Relaxed structures from a DFT study of Be on Ga's site at the Ga core of the 30° Shockley partial in GaSb (F-43m)

They can include metastable forms and reference structures, such as a clean host or a free molecule. Learned potentials proposed many of the starting structures, and made any amorphous part.

The defect in the dipole's cell (BeGa287Sb288), relaxed in r2SCAN:
576
Lattice="23.1983 -21.2788 1.0439 21.9976 21.2788 -0.9209 0 0 17.3492" pbc="T T T"
Sb 13.516 10.183 -0.388
Ga 16.042 11.058 -0.25
Ga 31.083 11.056 -0.313
Sb 18.607 6.639 -0.197
Sb 26.14 6.62 -0.164
Ga 21.119 7.511 -0.163
Ga 28.642 7.491 -0.222
Sb 28.598 10.147 -0.228
Sb 21.088 10.168 -0.178
Ga 23.596 11.044 -0.173
Sb 16.068 13.723 -0.221
Ga 26.095 14.585 -0.167
Sb 23.716 3.085 -0.076
Ga 18.675 3.985 -0.124
Ga 26.215 3.966 -0.103
Sb 23.594 13.703 -0.136
Ga 18.591 14.598 -0.147
Sb 26.12 17.243 -0.087
Sb 18.656 17.257 -0.058
Ga 21.178 18.155 -0.031
Ga 23.833 0.431 0.054
Ga 16.463 0.45 0.06
Sb 14.019 -0.482 0.151
Ga 14.037 -3.146 0.305
Ga 29.075 -3.077 0.264
Sb 31.692 -7.499 0.434
Sb 34.225 -3.873 0.433
Ga 11.611 -6.831 0.502
Ga 34.21 -6.557 0.535
Sb 11.628 -4.216 0.509
Sb 9.08 -7.589 0.639
Ga 6.609 -3.133 0.771
Ga 36.767 -3.021 0.928
Sb 6.65 -0.453 0.933
Ga 4.213 0.481 1.046
Sb 44.594 -0.457 1.181
Ga 42.117 0.448 1.247
Sb 4.564 3.123 1.304
Sb 36.92 -0.376 1.405
Ga 7.12 3.991 1.373
Sb 7.178 6.653 1.478
Ga 37.25 4.037 1.615
Sb 34.744 3.253 1.688
Sb 37.344 6.68 1.651
Ga 9.715 7.504 1.692
Ga 32.394 7.526 1.748
Sb 12.36 3.046 1.832
Sb 32.348 10.173 1.817
Ga 12.255 11.101 1.753
Ga 14.867 3.978 1.95
Sb 14.811 6.638 1.863
Sb 29.906 6.621 1.934
Sb 17.311 10.179 1.933
Ga 27.347 11.031 1.947
Sb 10.367 -0.675 2.005
Ga 29.995 3.958 1.955
Sb 22.378 6.625 2.015
Ga 17.33 7.519 1.956
Ga 24.883 7.5 2.003
Sb 24.846 10.155 1.992
Ga 19.828 11.054 1.987
Sb 19.84 13.714 2.026
Sb 27.334 13.684 1.982
Ga 22.351 14.596 2.043
Sb 32.528 -0.426 2.123
Sb 19.946 3.093 2.069
Sb 27.494 3.092 2.06
Ga 22.451 3.97 2.079
Sb 22.401 17.254 2.133
Ga 24.908 18.151 2.109
Sb 25.137 -0.451 2.212
Ga 20.099 0.443 2.244
Ga 27.631 0.439 2.167
Ga 22.757 -17.265 2.346
Sb 17.611 -0.449 2.29
Ga 12.735 0.438 2.263
Sb 20.254 -18.165 2.38
Sb 22.83 -14.61 2.43
Ga 25.34 -13.723 2.441
Ga 22.83 -6.64 2.44
Sb 22.772 -3.985 2.371
Ga 17.754 -3.104 2.396
Ga 25.276 -3.103 2.374
Ga 17.833 -13.716 2.494
Sb 17.849 -11.064 2.522
Sb 25.368 -11.065 2.473
Ga 20.346 -10.179 2.474
Ga 27.883 -10.183 2.519
Sb 20.328 -7.524 2.457
Sb 27.878 -7.524 2.493
Ga 15.313 -6.667 2.536
Sb 15.273 -4.01 2.483
Sb 30.357 -3.972 2.476
Ga 32.865 -3.038 2.529
Ga 30.394 -6.632 2.575
Ga 10.338 -3.265 2.615
Ga 34.798 0.781 2.634
Sb 32.941 -11.095 2.685
Ga 12.847 -10.232 2.657
Sb 12.835 -7.587 2.693
Sb 35.476 -7.498 2.739
Ga 7.829 -6.719 2.825
Sb 7.842 -4.074 2.885
Ga 38.007 -6.647 2.98
Ga 8.111 0.453 2.993
Sb 38.061 -3.985 3.068
Ga 40.608 -3.123 3.163
Sb 3.049 -0.458 3.219
Ga 0.575 0.456 3.286
Sb 40.88 -0.469 3.399
Ga 38.41 0.398 3.504
Sb 8.43 3.07 3.529
Sb 38.513 3.088 3.72
Ga 36.106 7.548 3.839
Ga 10.998 3.886 3.923
Ga 33.656 4.153 3.93
Sb 10.994 6.577 3.893
Sb 33.586 6.765 3.967
Ga 13.515 7.503 4.005
Sb 13.516 10.183 3.95
Ga 31.104 11.037 4.009
Sb 31.221 3.097 4.147
Sb 18.6 6.632 4.142
Ga 28.649 7.507 4.101
Sb 28.604 10.16 4.105
Ga 16.039 11.065 4.089
Sb 16.057 13.732 4.121
Sb 16.153 3.091 4.162
Ga 18.669 3.975 4.217
Ga 26.226 3.967 4.222
Sb 26.15 6.623 4.169
Ga 21.113 7.508 4.175
Sb 21.088 10.167 4.158
Ga 23.597 11.047 4.163
Sb 23.605 13.707 4.199
Ga 18.582 14.599 4.197
Ga 26.11 14.591 4.168
Sb 26.157 17.253 4.246
Ga 31.287 0.419 4.303
Sb 23.727 3.089 4.255
Sb 18.637 17.258 4.294
Ga 21.156 18.153 4.314
Sb 28.815 -0.451 4.391
Sb 21.398 -0.448 4.398
Ga 16.294 0.446 4.429
Ga 23.886 0.437 4.374
Sb 23.994 -18.159 4.509
Ga 26.516 -17.259 4.524
Ga 21.512 -3.102 4.53
Sb 13.793 -0.477 4.545
Ga 18.998 -17.274 4.562
Sb 19.077 -14.616 4.643
Sb 26.593 -14.603 4.614
Ga 21.576 -13.726 4.607
Sb 21.597 -11.067 4.64
Ga 24.103 -10.183 4.638
Sb 24.089 -7.526 4.619
Ga 19.076 -6.646 4.627
Ga 26.6 -6.647 4.646
Sb 19.02 -3.991 4.562
Sb 26.547 -3.992 4.567
Ga 14.01 -3.128 4.646
Ga 29.054 -3.095 4.607
Ga 29.117 -13.722 4.68
Sb 29.156 -11.057 4.703
Ga 16.601 -10.186 4.701
Sb 16.583 -7.535 4.691
Sb 14.118 -11.094 4.794
Ga 31.681 -10.174 4.826
Sb 31.697 -7.498 4.769
Ga 11.549 -6.658 4.846
Sb 34.246 -3.877 4.766
Ga 34.218 -6.56 4.868
Sb 11.523 -3.985 4.861
Sb 9.076 -7.588 4.973
Ga 6.67 -3.145 5.102
Ga 34.896 0.719 5.148
Ga 36.813 -3.075 5.244
Sb 6.916 -0.478 5.21
Ga 4.415 0.454 5.336
Sb 44.505 -0.457 5.552
Ga 42.023 0.45 5.634
Sb 4.591 3.112 5.631
Sb 37.172 -0.458 5.689
Ga 7.134 3.983 5.692
Sb 7.189 6.647 5.803
Ga 37.339 4.057 5.914
Sb 37.361 6.695 5.991
Ga 9.722 7.503 6.022
Sb 34.867 3.208 6.062
Ga 12.255 11.103 6.09
Sb 12.322 3.027 6.188
Sb 14.799 6.621 6.206
Ga 32.364 7.564 6.173
Sb 32.342 10.202 6.183
Ga 14.848 3.954 6.295
Ga 29.954 3.978 6.297
Sb 22.382 6.625 6.349
Sb 29.886 6.635 6.274
Ga 17.321 7.509 6.294
Ga 24.886 7.499 6.336
Sb 17.308 10.172 6.267
Sb 24.846 10.154 6.327
Ga 19.827 11.047 6.323
Ga 27.347 11.026 6.286
Sb 27.329 13.679 6.326
Sb 32.754 -0.371 6.407
Sb 19.954 3.094 6.403
Sb 27.467 3.088 6.407
Ga 22.458 3.971 6.413
Sb 19.844 13.707 6.358
Ga 22.355 14.594 6.375
Ga 24.918 18.156 6.432
Ga 20.127 0.443 6.54
Sb 22.41 17.253 6.459
Sb 17.646 -0.453 6.56
Sb 25.103 -0.455 6.579
Ga 27.584 0.434 6.552
Sb 20.235 -18.163 6.72
Ga 22.744 -17.264 6.687
Sb 22.769 -3.987 6.714
Ga 17.758 -3.107 6.72
Ga 25.271 -3.107 6.716
Sb 22.823 -14.608 6.77
Ga 17.851 -13.708 6.827
Ga 25.334 -13.716 6.781
Sb 25.368 -11.058 6.811
Ga 20.35 -10.176 6.815
Sb 20.327 -7.522 6.801
Sb 27.888 -7.514 6.83
Ga 22.828 -6.642 6.783
Sb 15.277 -4.013 6.802
Sb 30.379 -3.953 6.807
Ga 32.894 -3.005 6.85
Ga 12.569 0.422 6.764
Sb 17.854 -11.057 6.862
Ga 27.886 -10.175 6.859
Ga 15.32 -6.668 6.861
Ga 30.407 -6.618 6.908
Sb 32.942 -11.096 7.021
Ga 12.852 -10.23 6.961
Sb 12.839 -7.588 6.958
Sb 35.47 -7.497 7.081
Ga 10.308 -3.261 7.139
Ga 7.824 -6.733 7.166
Ga 38 -6.645 7.333
Sb 7.819 -4.091 7.258
Sb 38.041 -3.98 7.44
Ga 40.584 -3.112 7.515
Sb 3.104 -0.451 7.479
Ga 7.939 0.479 7.499
Ga 0.626 0.458 7.563
Sb 10.291 -0.668 7.752
Sb 40.758 -0.449 7.797
Ga 38.266 0.483 7.947
Sb 8.392 3.092 7.885
Sb 38.503 3.142 8.086
Sb 10.983 6.584 8.235
Ga 36.111 7.559 8.183
Ga 10.976 3.898 8.272
Ga 33.65 4.008 8.299
Sb 33.626 6.664 8.306
Ga 13.509 7.505 8.343
Sb 13.516 10.183 8.287
Sb 28.596 10.15 8.446
Ga 16.042 11.057 8.425
Ga 31.081 11.057 8.361
Sb 16.173 3.089 8.498
Sb 31.182 3.12 8.485
Sb 18.608 6.639 8.477
Sb 26.136 6.621 8.511
Ga 21.12 7.511 8.511
Ga 28.635 7.497 8.453
Sb 21.089 10.168 8.496
Ga 23.597 11.044 8.501
Sb 16.068 13.723 8.455
Sb 23.595 13.702 8.539
Ga 18.591 14.598 8.528
Ga 26.096 14.585 8.507
Ga 31.42 0.478 8.558
Sb 23.716 3.085 8.599
Ga 18.678 3.985 8.55
Ga 26.213 3.968 8.572
Sb 26.121 17.242 8.587
Sb 18.656 17.257 8.618
Ga 21.178 18.155 8.644
Sb 21.343 -0.449 8.749
Sb 28.922 -0.443 8.692
Ga 23.835 0.432 8.729
Ga 16.463 0.45 8.734
Sb 24.001 -18.159 8.837
Ga 26.524 -17.262 8.849
Sb 14.019 -0.482 8.825
Ga 19.009 -17.269 8.914
Sb 26.597 -14.605 8.942
Ga 21.576 -13.724 8.948
Sb 19.004 -3.987 8.902
Sb 26.558 -3.983 8.902
Ga 21.499 -3.102 8.869
Ga 29.07 -3.092 8.939
Sb 19.075 -14.611 8.987
Ga 29.124 -13.733 9.01
Sb 21.602 -11.065 8.979
Sb 29.156 -11.065 9.038
Ga 16.592 -10.188 9.041
Ga 24.107 -10.179 8.977
Sb 16.567 -7.535 9.032
Sb 24.097 -7.522 8.956
Ga 19.061 -6.643 8.967
Ga 26.608 -6.64 8.982
Ga 14.038 -3.146 8.98
Sb 14.096 -11.069 9.134
Sb 31.691 -7.5 9.108
Sb 34.225 -3.873 9.108
Ga 31.68 -10.177 9.162
Ga 11.612 -6.831 9.176
Ga 34.209 -6.558 9.21
Sb 11.629 -4.216 9.183
Sb 9.081 -7.588 9.314
Ga 6.61 -3.135 9.445
Ga 36.769 -3.028 9.604
Sb 6.65 -0.455 9.607
Ga 4.214 0.481 9.72
Sb 44.592 -0.457 9.855
Ga 42.113 0.447 9.923
Sb 4.563 3.123 9.978
Ga 7.119 3.991 10.048
Sb 36.924 -0.385 10.089
Sb 7.178 6.653 10.153
Ga 37.313 4.052 10.298
Sb 37.352 6.691 10.34
Ga 9.715 7.504 10.366
Ga 12.255 11.102 10.428
Sb 12.361 3.046 10.506
Sb 34.828 3.228 10.516
Sb 14.812 6.637 10.537
Ga 32.371 7.554 10.483
Sb 32.344 10.194 10.504
Ga 14.868 3.977 10.624
Sb 29.893 6.63 10.614
Ga 17.331 7.519 10.631
Sb 17.311 10.179 10.608
Ga 27.348 11.031 10.625
Sb 10.367 -0.676 10.679
Sb 19.949 3.093 10.744
Sb 27.474 3.088 10.745
Ga 29.964 3.974 10.689
Sb 22.379 6.625 10.69
Ga 24.883 7.5 10.682
Sb 24.847 10.155 10.667
Ga 19.828 11.053 10.662
Sb 19.84 13.713 10.7
Sb 27.334 13.684 10.657
Ga 22.352 14.595 10.718
Sb 32.528 -0.429 10.816
Ga 27.634 0.434 10.848
Ga 22.454 3.97 10.757
Sb 22.401 17.254 10.807
Ga 24.908 18.151 10.784
Sb 25.138 -0.452 10.888
Ga 12.735 0.438 10.938
Ga 20.1 0.443 10.918
Ga 22.755 -17.266 11.023
Sb 22.772 -3.985 11.046
Sb 17.612 -0.449 10.964
Sb 20.251 -18.166 11.061
Sb 22.829 -14.61 11.106
Ga 25.34 -13.724 11.116
Sb 25.367 -11.066 11.148
Ga 20.349 -10.177 11.149
Sb 20.329 -7.523 11.132
Ga 22.831 -6.64 11.116
Ga 17.755 -3.103 11.071
Ga 25.276 -3.104 11.05
Ga 17.844 -13.711 11.171
Sb 17.852 -11.06 11.198
Ga 27.882 -10.184 11.195
Sb 27.878 -7.525 11.168
Ga 15.314 -6.664 11.213
Sb 15.274 -4.009 11.158
Sb 30.355 -3.975 11.152
Ga 32.865 -3.045 11.206
Ga 12.852 -10.228 11.34
Ga 30.393 -6.634 11.25
Ga 10.338 -3.266 11.29
Sb 32.94 -11.095 11.36
Sb 12.836 -7.584 11.369
Sb 35.475 -7.497 11.414
Ga 34.81 0.724 11.372
Ga 7.83 -6.722 11.503
Sb 7.843 -4.077 11.561
Ga 38.007 -6.647 11.657
Sb 38.059 -3.984 11.749
Ga 8.111 0.453 11.667
Ga 40.608 -3.124 11.839
Sb 3.049 -0.459 11.892
Ga 0.575 0.456 11.96
Sb 40.881 -0.469 12.077
Ga 38.412 0.399 12.187
Sb 8.431 3.07 12.202
Sb 38.516 3.087 12.424
Ga 36.107 7.547 12.534
Ga 10.998 3.886 12.597
Sb 10.994 6.577 12.568
Sb 13.516 10.183 12.625
Ga 33.659 4.154 12.717
Sb 33.588 6.766 12.669
Ga 13.515 7.503 12.679
Ga 31.103 11.037 12.706
Sb 16.153 3.091 12.837
Sb 31.22 3.098 12.847
Sb 18.6 6.632 12.816
Sb 26.15 6.622 12.848
Ga 28.648 7.508 12.796
Sb 21.088 10.166 12.833
Sb 28.603 10.161 12.784
Ga 23.598 11.046 12.839
Ga 16.039 11.065 12.764
Sb 16.058 13.732 12.797
Ga 26.11 14.591 12.844
Sb 23.728 3.089 12.936
Ga 18.669 3.975 12.891
Ga 26.227 3.966 12.918
Ga 21.114 7.508 12.851
Sb 23.605 13.706 12.874
Ga 18.582 14.599 12.872
Sb 26.158 17.253 12.921
Ga 31.288 0.419 12.998
Sb 18.637 17.258 12.969
Ga 21.156 18.153 12.989
Sb 28.815 -0.451 13.073
Sb 21.398 -0.448 13.072
Ga 16.294 0.445 13.103
Ga 23.886 0.437 13.05
Sb 23.994 -18.159 13.184
Ga 19 -17.274 13.249
Ga 26.516 -17.26 13.198
Sb 19.02 -3.991 13.237
Sb 26.546 -3.992 13.243
Ga 21.512 -3.102 13.205
Sb 13.792 -0.477 13.219
Sb 19.077 -14.616 13.324
Sb 26.593 -14.603 13.289
Ga 21.576 -13.726 13.283
Sb 21.597 -11.067 13.316
Ga 24.103 -10.183 13.313
Sb 24.089 -7.526 13.294
Ga 19.076 -6.646 13.303
Ga 26.599 -6.647 13.322
Ga 14.01 -3.128 13.321
Ga 29.054 -3.095 13.285
Ga 29.117 -13.722 13.355
Sb 29.156 -11.057 13.378
Ga 16.601 -10.187 13.379
Sb 16.583 -7.536 13.367
Sb 31.697 -7.498 13.445
Sb 34.243 -3.875 13.444
Sb 14.118 -11.095 13.475
Ga 31.681 -10.174 13.501
Ga 11.548 -6.657 13.524
Ga 34.218 -6.559 13.544
Sb 11.523 -3.985 13.536
Sb 9.076 -7.588 13.655
Ga 6.67 -3.145 13.776
Ga 36.808 -3.062 13.921
Sb 6.916 -0.478 13.885
Ga 34.894 0.78 13.889
Ga 4.416 0.453 14.01
Sb 44.508 -0.457 14.227
Ga 42.028 0.45 14.31
Sb 4.592 3.112 14.305
Sb 37.164 -0.444 14.372
Ga 7.135 3.983 14.366
Sb 7.19 6.648 14.478
Ga 37.273 4.038 14.6
Sb 37.353 6.681 14.681
Ga 9.722 7.503 14.697
Ga 12.255 11.104 14.765
Sb 12.321 3.027 14.863
Sb 34.798 3.236 14.894
Sb 14.799 6.621 14.88
Ga 32.388 7.538 14.908
Sb 17.308 10.171 14.942
Sb 32.347 10.182 14.87
Ga 14.848 3.954 14.969
Ga 29.987 3.966 15.032
Sb 22.381 6.625 15.025
Sb 29.897 6.626 14.953
Ga 17.321 7.508 14.968
Ga 24.886 7.498 15.015
Sb 24.845 10.154 15.003
Ga 19.827 11.047 14.998
Ga 27.346 11.026 14.965
Sb 19.844 13.707 15.033
Sb 27.328 13.679 15.001
Ga 22.355 14.594 15.05
Sb 32.754 -0.366 15.102
Sb 19.952 3.093 15.078
Sb 27.487 3.091 15.093
Ga 22.455 3.97 15.091
Sb 22.411 17.253 15.133
Ga 24.918 18.156 15.107
Sb 17.645 -0.454 15.235
Ga 20.126 0.443 15.214
Ga 27.583 0.438 15.233
Sb 25.103 -0.454 15.255
Sb 20.24 -18.163 15.401
Ga 22.747 -17.264 15.363
Sb 22.824 -14.608 15.446
Sb 22.769 -3.987 15.389
Ga 17.757 -3.108 15.395
Ga 25.271 -3.106 15.392
Ga 12.569 0.422 15.439
Ga 17.839 -13.714 15.505
Ga 25.334 -13.715 15.456
Sb 17.851 -11.063 15.539
Sb 25.368 -11.057 15.486
Ga 20.347 -10.179 15.49
Ga 27.886 -10.175 15.535
Sb 20.326 -7.524 15.476
Sb 27.888 -7.513 15.505
Ga 15.319 -6.67 15.538
Ga 22.827 -6.642 15.458
Sb 15.276 -4.014 15.477
Sb 30.379 -3.952 15.484
Ga 32.89 -3 15.527
Ga 12.848 -10.233 15.643
Sb 12.839 -7.591 15.634
Ga 30.406 -6.617 15.584
Sb 32.943 -11.095 15.696
Sb 35.471 -7.496 15.756
Ga 7.823 -6.73 15.845
Ga 10.307 -3.261 15.814
Sb 7.818 -4.089 15.933
Ga 37.999 -6.64 16.006
Sb 38.04 -3.975 16.113
Ga 40.584 -3.11 16.189
Sb 3.105 -0.451 16.154
Ga 0.628 0.458 16.237
Ga 7.938 0.48 16.173
Sb 10.29 -0.667 16.427
Sb 40.763 -0.448 16.471
Ga 38.276 0.492 16.622
Sb 8.392 3.092 16.56
Sb 38.493 3.15 16.761
Ga 10.976 3.898 16.947
Sb 10.984 6.584 16.91
Ga 36.052 7.528 16.859
Be 33.645 4.009 16.981
Sb 33.628 6.488 16.981
Ga 13.509 7.505 17.018
Ga 31.418 0.538 17.232
Sb 16.172 3.089 17.172
Sb 31.348 3.183 17.16
Sb 21.341 -0.451 17.423
Sb 28.933 -0.425 17.367
Sb 24.005 -18.159 17.512
Ga 26.526 -17.262 17.523
Ga 21.497 -3.104 17.543
Ga 18.999 -17.27 17.588
Sb 26.598 -14.605 17.616
Ga 21.574 -13.723 17.623
Sb 24.099 -7.52 17.631
Ga 19.057 -6.648 17.642
Sb 19.002 -3.991 17.577
Sb 26.563 -3.976 17.577
Sb 19.074 -14.612 17.662
Ga 29.125 -13.732 17.685
Sb 21.602 -11.065 17.653
Sb 29.157 -11.065 17.712
Ga 16.58 -10.201 17.715
Ga 24.107 -10.178 17.652
Sb 16.563 -7.544 17.707
Ga 26.61 -6.635 17.657
Sb 14.086 -11.094 17.809
Ga 31.68 -10.177 17.836
